HNEt2 adsorbed on bare TiN(100), not dissociated, surface concentration 0.86E14 cm-2; vdW-DF2; min. d(N–Ti), adsorbate N to surface Ti: 2.46 Å